First-principles data

Calculations on tetragonal intermetallic Ni4Au5 in I4/mmm with SevenNet-0 (machine-learned potential) (remark: doubtful: it relaxed to a cell whose proportions differ from the given one's by over 8%) yield a V/N of 14.9 Å³/atom.

With GGA-PBEsol, we obtain for monoclinic Cu2HgPbSe2Te2 in C2 (-1% uniaxial strain along [001]) a V/N of 27.5 Å³/atom.